DFT results

Compound; Space group; Theory; Atomic volume [Å3/atom]
Si4Ge3C; P-43m; PBE; 18
NbZrO4; P4/mmm; MACE-MPA-0 (machine-learned potential); 11